DFT results

crystal; space group; case; theory; remark; result
AgGa5S8; F-43m; P on S's site; a hydrogen-like model (on r2SCAN's band mass); a hydrogen-like estimate; "depth of the impurity acceptor level above the top of the valence band 0.05 eV; depth ΔE of the deepest defect level from the closer of Ec and Ev 0.05 eV"
trigonal DyO6SbSn; No. 149; Ga-on-Sn substitution; r2SCAN, against HSE06's band edges; 4f levels left out; depth of the impurity acceptor level above the top of the valence band 1.48 eV